First-principles data

[r²SCAN+rVV10] Ni(111) on LiGaO2(010) (β-NaFeO2 structure): interlayer distance at the interface = 1.78 Å
[r²SCAN+rVV10] Ir(001)/YF3(001): interlayer distance at the interface = 2.14 Å